## CrSeI (Pmmn)
r²SCAN+rVV10 results
density: 5.21 g/cm³
energy above competing phases: 6 meV/atom
cohesive energy: 3.38 eV/atom

## calcium disilicide (P6_3/mmc)
r²SCAN+rVV10 results
density: 2.57 g/cm³
cohesive energy: 4.32 eV/atom
states at Fermi level: 0.334 per eV per atom
experiment: CaSi2 (C12, R-3m): density 2.5 g/cm³

## YCu2Si2 (I4/mmm)
phonons alone in PBEsol, at 300 K results
mean free path of electrons at 300 K: 18.0 nm

## NaAsTe2 (R-3m), temperature: 300
PET-OMAD, anharmonic (SCPH) (on a structure that the potential relaxed and DFT didn't) results
lowest static frequency in the superlattice at 300 K by SCPH in a learned potential: 25 cm⁻¹
static frequency of the softest mode that doubles the cell at 300 K by SCPH in a learned potential: 25 cm⁻¹
static frequency of the lowest optical mode at Γ, if it's polar, at 300 K by SCPH in a learned potential: 80 cm⁻¹
anharmonicity σ at 300 K by SCPH in a learned potential: 0.38
vibrational free energy at 300 K by SCPH in a learned potential: -61.5 meV per atom
temperature from which it is stable by SCPH in a learned potential: 0.0 K